crystal & case & method & remark & result \\
\hline
vacant O site near the junction of SiO$_2$ with the (001) surface of Si & 5.9 Å into the amorphous SiO2 from interface 1, total charge 0, reaction: Si-Si + a free H atom → Si• + H-Si, or a bridge of H & r2SCAN & one path at one site in one model; more than one step, with one saddle converged; not checked against measurements & backward barrier 1.02 eV \\
Ge(100)-(2×1), with one Br on each dimer atom & etch step (*Ge)2(*GeBr)GeBr + Cl(g) → (*Ge)2GeBrCl + *GeBr• (Cl• breaking the Ge-Ge dimer bond), 1.28 nm² cell & HSE06-D3(BJ)//r²SCAN+rVV10 with a ωB97M-V cluster correction & r2SCAN+rVV10 missed its lab check on barriers; a barrierless path may exist; semilocal DFT tends to lower or remove radicals' barriers & barrier height for the reverse reaction 0.31 eV \\
Ge dangling bond, two Ge and one Si backbonds, near the SiO$_2$/Si$_{0.25}$Ge$_{0.75}$(001) interface with relaxed Si$_{0.25}$Ge$_{0.75}$ & 0.5 Å into the Si0.25Ge0.75 from interface 2, total charge 0, reaction: Ge-H + H2O → Ge-OH + H2 & r2SCAN & one path at one site in one model; the products have a lower arrangement; not checked against measurements & backward barrier 1.05 eV; reaction energy ΔE$_r$ (E$_{FS}$ − E$_{IS}$) 1.03 eV \\
hydroxylated α-cristobalite SiO$_2$(101) surface with a single-silanol density of 4.9 OH/nm² & etch step (*CH2)2(*O)SiF + HF(g) + NH3(g) → (*CH2)(*O)SiF2 + *CH3 + NH3(g) (HF breaking the Si-C back bond, with NH3 as the proton's relay; CH2 in place of two of the site's O neighbours), lateral cell area of 1.63 nm² & rev-vdW-DF2//r²SCAN+rVV10 & r2SCAN+rVV10 missed its lab check on barriers; a higher saddle may lie on the way; the saddle covers only a later part of the step; the saddle covers only part of the step & E$_{TS}$ − E$_{products}$(ads) 1.50 eV \\
otherwise clean Si(001)-2×1 & reaction CH3* + H* → CH4(g) (recombinative desorption) at facing atoms of two dimer rows (Ge-CH3 and Ge-H), 2.36 nm² cell & r²SCAN+rVV10 & this method missed its lab check on barriers; a bare dimer is flat rather than buckled in some state; a state with two lone dangling bonds may have a lower, spin-polarized form; its electronic state is in doubt & barrier for the back reaction of the adsorbed products 1.07 eV \\